First-principles data

PBEsol predicts that ordered In0.5Ga0.5As0.5Sb0.5 in Pmm2 (+0.8% isotropic strain within the (100) plane) has a lattice constant a of 4.264 Å, a lattice constant b of 4.361 Å, a lattice constant c of 6.174 Å, a density of 5.513 g/cm³, a mean distance to the nearest neighbour of 2.591 Å and a shortest distance from Sb to its first shell of neighbours of 2.651 Å.